{"formula": "initially unpassivated silver (111) surface with fluorine adsorbed to an areal density of 20.8 atoms/nm²", "case": "removal of one surface atom as Ag(g), 0.86 nm² cell", "xc": "rev-vdW-DF2//r²SCAN+rVV10", "remark": "not checked against measurements; a rebuilt layer, which a real surface needn't reach; an upper bound", "removal energy (at the easiest site found, with any ligands taken from the surface) [eV]": 3.12}
{"formula": "gaseous ScCp3", "case": "name: tris(cyclopentadienyl)scandium", "xc": "G0W0@ωB97X-D3(BJ)//ωB97X-D3(BJ)", "remark": "not checked against measurements", "binding energy of occupied level 1 (counted from the highest, with levels of like energy grouped) [eV]": 6.9, "binding energy of occupied level 2 (counted from the highest, with levels of like energy grouped) [eV]": 8.5, "binding energy of occupied level 3 (counted from the highest, with levels of like energy grouped) [eV]": 8.8, "binding energy of occupied level 4 (counted from the highest, with levels of like energy grouped) [eV]": 9.0, "binding energy of occupied level 5 (counted from the highest, with levels of like energy grouped) [eV]": 12.6, "binding energy of occupied level 6 (counted from the highest, with levels of like energy grouped) [eV]": 12.7}
{"formula": "Si vacancy with added 2 H near the interface of pseudomorphic Si0.75Ge0.25 on Si(001)", "case": "3.4 Å into the Si from interface 1", "xc": "DFT-r2SCAN", "remark": "one site in one model; one charge is only metastable; the same calculation in HSE06 missed its lab check", "transition level above valence band of Si0.75Ge0.25 (+1/0) [eV]": -0.33, "transition level above valence band of Si0.75Ge0.25 (-1/-2) [eV]": 0.76}
{"formula": "zircon-type hafnium silicate", "case": "(Si_Hf–Y_Hf) defect complex, charge -1", "xc": "DFT-r2SCAN", "remark": "such values missed their lab check", "initial-state O 1s binding-energy shift from the perfect crystal (mean over 2 atoms 3.2 Å from the defect's centre) [eV]": -0.56, "initial-state O 1s binding-energy shift from the perfect crystal (one atom 3.8 Å from the defect's centre) [eV]": -0.57, "initial-state O 1s binding-energy shift from the perfect crystal (mean over 2 atoms 3.9 Å from the defect's centre) [eV]": -1.15, "initial-state O 1s binding-energy shift from the perfect crystal (one atom 4.1 Å from the defect's centre) [eV]": -0.79}
{"formula": "4H-silicon carbide", "case": "(Al_Si–Mg_Si) defect complex, 4H polytype, charge -1, spin 1, on the hexagonal site of Si and the quasi-cubic site of Si, about Cs symmetry, nucleus: Mg with 4 C at 2.06 to 2.15 Å, part of the defect, 2.13 Å from the atom with the most spin", "xc": "DFT-HSE06", "remark": "the isotropic part lacks core polarization", "principal ²⁵Mg hyperfine value (smallest in size) [MHz]": 2.67, "principal ²⁵Mg hyperfine value (middle in size) [MHz]": 4.48, "principal ²⁵Mg hyperfine value (largest in size) [MHz]": 8.97}
{"formula": "amorphous 1:1:4 indium-gallium-zinc oxide", "case": "O atom (of a hydroxyl; neighbours Ga at 1.87 Å (which has 4 O), Zn at 2.10 Å (4 O), Zn at 2.25 Å (4 O); H at 0.986 Å; 0.99 Å from the defect) at interstitial H (charge -1; as a hydroxyl; nearest metals Ga at 2.4 Å, Ga at 2.6 Å, Ga at 2.6 Å, Zn at 2.7 Å and Zn at 2.8 Å)", "xc": "DFT-r2SCAN", "remark": "not checked against measurements; a learned potential made the glass; it may ionize in a larger cell; metals trap two of the electrons, and in HSE06 such forms are almost never as stable as charge +1; includes a lasting rearrangement of the glass; without the cell's charged background, about 0.2 eV higher per unit of positive charge; with the core hole its sign may differ", "initial-state O 1s binding-energy shift (relative to its element's mean in the defect-free film) [eV]": 1.41, "initial-state O 1s binding-energy shift (relative to the same atom without the defect) [eV]": 1.30}
{"formula": "bare (010) β-Ga2O3", "case": "C atom (in CH3AlCl; bonded to 3 H and Al) of reacted AlMe2Cl (split into CH3AlCl (on Ga and O) and CH3 (on Ga)), coverage 0.73 per nm²", "xc": "r²SCAN+rVV10", "remark": "the surface is metastable, as it has a lower form; other products may be lower", "shortest bond length C-H [Å]": 1.09, "longest bond length C-H [Å]": 1.10, "bond length C-Al [Å]": 1.93, "height above the adsorbate-free surface's top heavy atom [Å]": 2.7}
{"formula": "BCl3 adsorbed on bare amorphous HfO2", "case": "coverage 0.84 per nm², intact", "xc": "r²SCAN+rVV10", "remark": "one small patch, and a learned potential made the glass; at best metastable, as a reacted form is lower in r2SCAN+rVV10", "deformation energy of the surface [eV]": 0.91, "deformation energy of the adsorbate [eV]": 1.71, "interaction energy of the deformed adsorbate and surface [eV]": -4.92, "nonlocal dispersion term of the adsorption energy [eV]": -0.35, "zero-point energy change on adsorption [eV]": 0.03, "highest harmonic wavenumber of the adsorbate [cm-1]": 1060}